First-principles data

Within DFT (PBE), rhombohedral Hg$_{2}$TeS (R-3m, #166) is found to have a formation energy per atom of 0.00 eV per atom. Sr3Zr3Co2Ni2 (Cm) was studied in DFT (PBEsol), where its formation energy per atom equals 0.10 eV per atom.